Simulation summary

Compound & System & Functional & Remark & Log10 of the reaction probability per collision from the gas (300 °C, if the layer doesn't block it) \\
\hline
elementary step H2O2* → OOH* + H* on CO-covered Ir(111) with 7.8 preadsorbed CO per nm² & periodic surface cell of 1.03 square nanometres & harmonic transition-state theory on rev-vdW-DF2 & this method missed its lab check on clean surfaces' barriers; the layer rearranges into a higher form than its reference, and a lower one may exist; any barrier to entering the layer is left out & -3.6 \\
the reaction MoO2I2* → MoOI2* + O* on Mo(321) precovered with 7.2 CH3 per nm² & 1.11 nm² cell & harmonic transition-state theory on rev-vdW-DF2 & this method missed its lab check on clean surfaces' barriers; the saddle has no imaginary mode on a rigid slab; the layer rearranges into a higher form than its reference, and a lower one may exist; the search may have missed a lower arrangement of the layer; may be too fast, as any rise to the separated fragments isn't counted & 0.0 \\
CH3CH2OH* → CH2CH2OH* + H* step on the (0001) facet of Ru precovered with 1.3 hfac per nm² & 1.59 nm² cell, hfac: hexafluoroacetylacetonate & harmonic transition-state theory on optB88-vdW//rev-vdW-DF2 & the same calculation in rev-vdW-DF2 missed its lab check on clean surfaces' barriers; any barrier to entering the layer is left out & 0.0 \\
decomposition of surface-bound CH3CH2OH to surface-bound CH2CH2OH and H on Rh(111) with 9.9 coadsorbed F atoms per nm² & periodic surface cell of 1.01 square nanometres & harmonic transition-state theory on RPBE//rev-vdW-DF2 & any barrier to entering the layer is left out & -10.7 \\
the reaction Si3H8* → SiH3SiHSiH3* + H* on Ni/Si-terminated NiSi(111) precovered with 8.6 CO per nm² & 1.16 nm² cell & harmonic transition-state theory on r²SCAN+rVV10//rev-vdW-DF2 & the same calculation in rev-vdW-DF2 missed its lab check on clean surfaces' barriers; the barrier may be too high, as the path starts above the reactants' lowest state; the surface itself rearranges; the layer rearranges into a higher form than its reference, and a lower one may exist & -17.5 \\
adsorbed Nb(CH3)3Cl2 splitting into adsorbed Nb(CH3)2Cl2 and adsorbed CH3 on the Si-terminated (10-12) facet of NbSi2, precovered with 6.5 CH3 nm⁻² & periodic surface cell of 1.53 square nanometres & harmonic transition-state theory on RPBE//rev-vdW-DF2 & the barrier may be far too high, as the path may not begin at the reactant's lowest pose; the saddle has no imaginary mode on a rigid slab; the surface itself rearranges; the layer rearranges into a higher form than its reference, and a lower one may exist; may include a further rebuilding of the surface; may be too fast, as any rise to the separated fragments isn't counted & -45.9 \\
reaction Mo(CO)6* → Mo(CO)5* + CO* on Si-terminated tetragonal MoSi2(112) precovered with 4.8 H per nm² & periodic surface cell of 1.65 square nanometres & harmonic transition-state theory on rev-vdW-DF2 & this method missed its lab check on clean surfaces' barriers; any barrier to entering the layer is left out; may be too fast, as any rise to the separated fragments isn't counted & -7.4 \\